Simulation summary

## α-alumina, defect pair of gallium substituting for aluminum and nitrogen substituting for oxygen, q = +3, point group C1
r2SCAN meta-GGA results
average distance between the defect N atom and 2 neighboring O atoms: 1.497 Å
net integrated spin magnetization: 0 μB